First-principles data

calcium telluride CaTe (P63/mmc, no. 194) by diffusion Monte Carlo on cohesion (with LDA's fixed nodes) => cohesive energy by diffusion Monte Carlo 4.05 eV per atom [expt.: CaTe (Fm-3m): cohesive energy = 662 kJ/mol (heats of formation)]
O8 S1 Sc2 Se2 Zr4 (P-3m1, no. 164) by diffusion Monte Carlo on cohesion (with LDA's fixed nodes) => cohesive energy by diffusion Monte Carlo 6.85 eV per atom
Ba1 F12 Sb2 (P-1, no. 2) by diffusion Monte Carlo on cohesion (with LDA's fixed nodes) => cohesive energy by diffusion Monte Carlo 4.06 eV per atom
beryllium arsenide Be3As2 (I-42d, no. 122) by diffusion Monte Carlo on cohesion (with LDA's fixed nodes) => cohesive energy by diffusion Monte Carlo 3.31 eV per atom